* tetragonal Al5CoTaTi3(1 1 0) surface (space group #99), thickness t = 4.0 Å: r2SCAN+rVV10 electronic DOS in a window of about ±0.2 eV centered on the Fermi energy 0.408 states/eV per atom, spin polarization near the Fermi level -14.40 %, largest local spin magnetic moment μ_spin 1.318 Bohr magnetons
* V6Au, (10-10) film, about 10 Å thick ({541} on the underlying cubic axes): DFT-r2SCAN electronic DOS in a window of about ±0.2 eV centered on the Fermi energy 1.097 states/eV per atom
* monoclinic SnTaZr2Se8 (space group #6), two-dimensional crystal, 2-layer stack: HISS electronic DOS in a window of about ±0.2 eV centered on the Fermi energy 0.210 states/eV per atom
* tetragonal Pt4W(1 1 0) surface (space group #87), thickness t = 13.2 Å: DFT-PBEsol electronic DOS in a window of about ±0.2 eV centered on the Fermi energy 0.848 states/eV per atom
* tetragonal GaZn4Au (space group #123): HISS electronic DOS in a window of about ±0.2 eV centered on the Fermi energy 0.166 states/eV per atom
* orthorhombic Co5Ta(1 0 0) surface (space group #65), thickness t = 7.1 Å: DFT (LDA) electronic DOS in a window of about ±0.2 eV centered on the Fermi energy 1.487 states/eV per atom, spin polarization near the Fermi level -60.94 %, largest local spin magnetic moment μ_spin 1.576 Bohr magnetons
* tetragonal Al4GaPt(1 1 0) surface (space group #141), thickness t = 6.3 Å: DFT-HSE06 electronic DOS in a window of about ±0.2 eV centered on the Fermi energy 0.322 states/eV per atom
* Ti3IrRh2 (space group P4/mmm), (101) surface, 8.4 Å film: MS-PBEl electronic DOS in a window of about ±0.2 eV centered on the Fermi energy 0.584 states/eV per atom
* TaVB4 (space group P6/mmm), (11-20) surface, 4.6 Å film: optPBE-vdW electronic DOS in a window of about ±0.2 eV centered on the Fermi energy 0.454 states/eV per atom
* orthorhombic NiEuSi2(0 0 1) surface (space group #63), thickness t = 4.0 Å: DFT-HSE06 (remark: not the ground state) electronic DOS in a window of about ±0.2 eV centered on the Fermi energy 0.377 states/eV per atom, spin polarization near the Fermi level -6.62 %, largest local spin magnetic moment μ_spin 6.973 Bohr magnetons
* monoclinic V2Ti3C5(0 1 0) surface (space group #12), thickness t = 6.3 Å: DFT-HSE06 electronic DOS in a window of about ±0.2 eV centered on the Fermi energy 0.225 states/eV per atom
* Ba8AuIn2 (space group C2/m), (001) surface, 7.6 Å film: DFT-PBEsol electronic DOS in a window of about ±0.2 eV centered on the Fermi energy 1.151 states/eV per atom
* monoclinic Bi2GaIn (space group #12): mBEEF electronic DOS in a window of about ±0.2 eV centered on the Fermi energy 0.443 states/eV per atom
* Ag3In (space group I4/mmm), (100) surface, 6.2 Å film: optB88-vdW electronic DOS in a window of about ±0.2 eV centered on the Fermi energy 0.297 states/eV per atom
* Sc4PtNi2Au (space group R-3m), (10-10) surface, 6.6 Å film: DFT-r2SCAN electronic DOS in a window of about ±0.2 eV centered on the Fermi energy 0.708 states/eV per atom
* hexagonal InAu(10-10) surface (space group #194), thickness t = 7.4 Å: DFT-HSE06 (remark: doubtful) electronic DOS in a window of about ±0.2 eV centered on the Fermi energy 0.397 states/eV per atom